{"compound": "a Ga vacancy near the interface of Al2O3 on As-terminated In0.5Ga0.5As(001)", "system": "5.4 Å into the In0.5Ga0.5As from interface 2, the lower As-terminated (001) face of In0.5Ga0.5As against Al2O3, at a site bonded to 4 As", "method": "r2SCAN", "remark": "one site in one model; one charge is only metastable; the defect moves or rebonds away from this site; includes a wider rearrangement of the stack; not converged with the cell's size; the same calculation in HSE06 missed its lab check", "ε(+1/0) − E_VBM, In0.5Ga0.5As [eV]": 0.41, "ε(+1/-1) − E_VBM, In0.5Ga0.5As [eV]": 0.26}
{"compound": "amorphous multicomponent oxide with In, Ga and Zn cations in a mole ratio of 1:4:1", "system": "O atom (bonded to 2 Ga and 1 Zn; 2.84 Å from the defect) at an O vacancy holding two H (charge +2; as one H on metal and a hydroxyl; the missing O was bonded to 1 In, 1 Ga and 1 Zn; nearest metals Ga at 2.1 Å, Zn at 2.2 Å, In at 2.7 Å, Ga at 2.8 Å and Zn at 3.1 Å)", "method": "r2SCAN", "remark": "not checked against measurements; a learned potential made the glass; without the cell's charged background, about 0.2 eV higher per unit of positive charge; with the core hole its sign may differ", "O 1s BE shift (initial state only) vs. mean O BE of the defect-free film [eV]": 0.18, "defect-induced initial-state shift in the O 1s binding energy of the same atom [eV]": 0.14}
{"compound": "surface reaction SiH2(CH3)2_ads → SiH(CH3)2_ads + H_ads on single-crystal Co(0001)", "method": "RPBE//rev-vdW-DF2", "remark": "not checked against measurements", "reaction energy relative to isolated adsorbed species, without coadsorbate interactions [eV]": -1.14}
{"compound": "amorphous multicomponent oxide with In, Ga and Zn cations in a mole ratio of 2:3:1", "system": "O atom (bonded to 1 In and 2 Ga; 3.29 Å from the defect) at an O vacancy holding one H (charge +1; as H on metal; the missing O was bonded to 2 In and 2 Ga; nearest metals In at 2.1 Å, Ga at 2.2 Å, Ga at 2.4 Å, In at 2.5 Å and Zn at 2.9 Å)", "method": "HSE06 on r²SCAN geometries", "remark": "such values missed their lab check; a learned potential made the glass", "¹⁷O quadrupole coupling C_Q (eQV_zz/h) [MHz]": 5.77}
{"compound": "HfZrO4", "space_group": "Pc", "system": "W on Hf's site, polar orthorhombic phase, Hf and Zr in alternate (001) planes, charge 0, spin 1, about C1 symmetry, nucleus: W with 7 O at 2.03 to 2.26 Å, part of the defect and with the most spin", "method": "PBEsol on HSE06 geometries", "remark": "transition-metal guests' couplings missed their lab check; much of the isotropic part may be the PAW potential's error; the PAW potential made test molecules' isotropic parts too large; the orbital term is left out, and may be large; the isotropic part lacks core polarization", "isotropic hyperfine parameter a for ¹⁸³W [MHz]": -112}
{"compound": "3C-SiC", "space_group": "F-43m", "system": "B on Si's site next to a vacancy of Si, 3C polytype, charge -1, spin 1, about Cs symmetry, nucleus: Si with 4 C at 1.85 to 1.90 Å, 3.72 Å from the atom with the most spin, mean of 4 alike", "method": "r²SCAN on HSE06 geometries", "remark": "the ground state is unsure; may be spin-contaminated", "atomic spin population (Voronoi partitioning) [electrons]": 0.006}
{"compound": "diamond-cubic germanium", "system": "silicon–vacancy pair (SiGe–VGe), spin magnetic moments of 0 and 1 μB in charge states 0 and -1, respectively, metastable in charge state -1", "method": "HSE06", "remark": "the spin is unsure; the pair isn't bound at some charges; depends on the cell's size; such energies were too low in their lab check", "vertical optical emission energy, conduction band to defect, charge 0 before capture [eV]": 0.54, "E_abs for electron photoemission to the conduction band from q = -1 (vertical) [eV]": 0.62, "vertical transition energy for radiative hole capture, initial charge state -1 [eV]": 0.17, "vertical photoionisation energy for hole release from charge state 0 [eV]": 0.26}
{"compound": "thermally activated ALD of Ir on iridium (100) with an Ir(hexafluoroacetylacetonato)(CO)2 half-cycle followed by the O2 half-cycle", "system": "doses: 10 Pa for 2 s then 100 Pa for 10 s, with 5 s purges, hfac: hexafluoroacetylacetonate", "method": "a mean-field microkinetic model on r²SCAN+rVV10//rev-vdW-DF2 (worse than guessing on published processes)", "remark": "this model missed its lab check; the model has no sink for the precursor's carbon, so any that stays limits growth; no growth of Ir, with solid IrO2 favoured; that may be false, as this functional puts deposition too far uphill", "net GPC (Ir, 100 °C) [atoms/nm²]": 0.00, "net GPC (Ir, 200 °C) [atoms/nm²]": 0.00, "net GPC (Ir, 300 °C) [atoms/nm²]": 0.00, "net GPC (Ir, 400 °C) [atoms/nm²]": 0.00}